When an In atom (with a share of the trapped electrons; neighbours O at 2.16, 2.18 and 2.32 Å; H at 2.12 Å; nearest metal Zn at 2.63 Å; 1.94 Å from the defect) at an O vacancy holding one H (charge -1; as H on metal; the missing O was bonded to 2 In and 1 Zn; nearest metals In at 1.9 Å, Zn at 2.2 Å, In at 2.2 Å, Ga at 3.3 Å and Ga at 3.6 Å) in glassy InGaZnO4 is calculated with r2SCAN ΔSCF (remark: not checked against measurements; a learned potential made the glass; it may ionize in a larger cell; metals trap two of the electrons, and in HSE06 such forms are almost never as stable as charge +1; includes a lasting rearrangement of the glass; without the cell's charged background, about 0.2 eV higher per unit of positive charge), the In 3d chemical shift in binding energy, referenced to the average of all In sites in the defect-free film is -0.45 eV.